| Formula | Space group | Case | Theory | Result |
|---|---|---|---|---|
| Bi2YLa3Sb2 | Cmmm | - | DFT-r2SCAN | theoretical density 6.972 g/cm^3; average nearest-neighbor distance 3.234 Å; unit-cell edge length a 9.232 Å; b lattice parameter 13.04 Å; c-axis lattice parameter 4.619 Å; average bond length from Sb to its 6 closest atoms 3.264 Å |
| SrRu2O6 | P-31m | Cl substituting for O, 1 in 18 | PBE0 | net spin magnetization integrated over the cell 5 Bohr magnetons; maximum site-projected spin moment 1.743 Bohr magnetons |